Computed values

| formula | symmetry | theory | remark | top optical phonon [cm-1] | measured |
|---|---|---|---|---|---|
| KInSTe | No. 25 | PET-OMAD-S (machine-learned potential) | without LO-TO splitting | 273 | - |
| MnFePtNi | No. 65 | PET-OMat-S (machine-learned potential) | without LO-TO splitting | 285 | - |
| SnC3O8 | C2 | SevenNet-0 (machine-learned potential) | without LO-TO splitting | 1157 | - |
| Na4CrPtF12 | R-3m | PET-OMat-S (machine-learned potential) | without LO-TO splitting | 668 | - |
| potarite (PdHg) | - | DFT-r2SCAN | without LO-TO splitting | 154 | - |
| V3S4Se2 | No. 164 | rVV10 | without LO-TO splitting | 386 | - |
| HfO2 | Pca21 | DFT-PBE | without LO-TO splitting | 720 | HfO2 (monoclinic, P21/c): highest zone-centre phonon = 774 cm⁻¹ (highest Raman-active mode, Raman spectroscopy) |
| WMo7 | P2/m | PET-MAD-S 1.6 (machine-learned potential) | without LO-TO splitting | 226 | - |